Calculated properties

Compound, Space group, System, Method, Remark, ΔE_sub [eV]
orthorhombic Hf3Se, "Cmcm, no. 63", "point defect Sn_Hf (15-fold site), 1/18 substitution", r2SCAN+SOC, doubtful: it includes the strain energy of another functional's geometry, 0.97
Hf2TiGeO8, Cmmm, "Si substituting for Ge, 1 in 4", r²SCAN, doubtful: two programs disagree under PBEsol, -2.55
monoclinic Mo7Ag, "C2/m, no. 12", "point defect Zn_Ag, 1/4 substitution", r2SCAN+SOC, doubtful: it includes the strain energy of another functional's geometry, -1.37
CdGeP2 chalcopyrite, -, "point defect Te_P, 1/16 substitution", rev-vdW-DF2, doubtful: it includes the strain energy of another functional's geometry, 0.91
Pt2Ge, P31m, "Nb substituting for Pt (11-fold site), 1 in 18", GGA-PBEsol, -, 0.13
mcbirneyite (Cu3V2O8), -, "point defect Au_Cu (4-fold site), 1/6 substitution", r²SCAN, -, 1.81
AlB2-type TaB2, P6/mmm, "P substituting for B, 1 in 16", GGA-PBEsol, -, 3.81
Heusler NbCo2Al, -, "point defect Fe_Co, 1/16 substitution", GGA-PBEsol, -, 0.13
hexagonal Y5Si3, "P63/mcm, no. 193", "point defect Hf_Y (8-fold site), 1/20 substitution", r2SCAN-L, doubtful: it includes the strain energy of another functional's geometry, 0.56
monoclinic SrB2F8, "C2/m, no. 12", "point defect Si_B, 1/8 substitution", r²SCAN, -, 2.20
tetragonal CaCuO2, "P4/mmm, no. 123", "point defect Bi_Ca, 1/8 substitution", PET-OMAD-S (machine-learned potential), -, 3.95
tetragonal Co3ZnGa2, "P4/mmm, no. 123", "point defect Al_Co (next to 8 Ga), 1/12 substitution", SOGGA, doubtful: it includes the strain energy of another functional's geometry, 1.34
4H-ZnS, -, "point defect Be_Zn (site 1 of 2), 1/16 substitution", r2SCAN+SOC, -, -0.25
monoclinic ordered GaTe0.5Se0.125S0.375, "Pm, no. 6", "point defect Bi_Te (site 4 of 4), 1/8 substitution", r2SCAN+D3(BJ), doubtful, 1.48
monoclinic ordered Ta0.25Nb0.75Al3, "P2/m, no. 10", "point defect Ge_Al (site 1 of 6), 1/24 substitution", GGA-PBEsol, -, 0.46
rhombohedral Li4OsH6, "R-3c, no. 167", "point defect Co_Os, 1/4 substitution", MS1, -, 0.48